Computed values

clean silicon (001) surface with a 2×1 reconstruction, reaction SiHCl3(g) → SiHCl2* + Cl* (dissociative adsorption; the two halves go to the two atoms of one dimer) at whichever two nearby dimer atoms give the lowest path (bare Si and bare Si), cell cross-section 2.36 nm² parallel to the surface by transition-state theory on rev-vdW-DF2//r2SCAN+rVV10 (remark: r2SCAN+rVV10 missed its lab check on barriers; a barrierless path may exist) → decadic logarithm of the rate per available site in 1/s, from the gas phase over the barrier, at 1 Torr and 400 °C 2.2, decadic logarithm of the rate per available site in 1/s, from the gas phase over the barrier, at 1 Torr and 600 °C 2.0, decadic logarithm of the rate per available site in 1/s, from the gas phase over the barrier, at 1 Torr and 800 °C 1.9, decadic logarithm of the rate per available site in 1/s, from the gas phase over the barrier, at 1 Torr and 1000 °C 1.9, log10 of the rate constant in s⁻¹ from the adsorbed state at 400 °C 10.6, log10 of the rate constant in s⁻¹ from the adsorbed state at 600 °C 10.9
α-cristobalite SiO₂(101) at a single-silanol coverage of 4.9 groups/nm², etch step (*O)3Si(CH3) + H2O(g) → (*O)3Si(OH) + CH4(g) (H2O replacing CH3), computational cell spanning 1.63 nm² in the surface plane by transition-state theory on r2SCAN+rVV10 (remark: this method missed its lab check on barriers) → log base 10 of the number of barrier crossings per second per open site from the gas at 250 °C and 1 Torr -13.1, log base 10 of the number of barrier crossings per second per open site from the gas at 600 °C and 1 Torr -7.0, log10 of the rate constant in s⁻¹ for reaction from the adsorbed state at 25 °C -24.6, log10 of the rate constant in s⁻¹ for reaction from the adsorbed state at 250 °C -8.9, log10 of the rate constant in s⁻¹ for reaction from the adsorbed state at 600 °C -0.5
H-passivated Si(001)-2×1, reaction GaCH3(g) + H* → GaH(CH3)* (insertion in a surface bond) at a surface Ge atom next to Si, calculated in a cell of 2.36 square nanometers by transition-state theory on r2SCAN+rVV10 (remark: not checked against measurements) → decadic logarithm of the rate of passage over the barrier (s⁻¹ per empty site) starting from gas at 1 Torr and 400 °C 1.7, decadic logarithm of the rate of passage over the barrier (s⁻¹ per empty site) starting from gas at 1 Torr and 600 °C 2.1, decadic logarithm of the rate of passage over the barrier (s⁻¹ per empty site) starting from gas at 1 Torr and 800 °C 2.3, decadic logarithm of the rate of passage over the barrier (s⁻¹ per empty site) starting from gas at 1 Torr and 1000 °C 2.5, log10 of the rate constant (s⁻¹) for reaction from the adsorbed state at 400 °C 6.7, log10 of the rate constant (s⁻¹) for reaction from the adsorbed state at 600 °C 7.9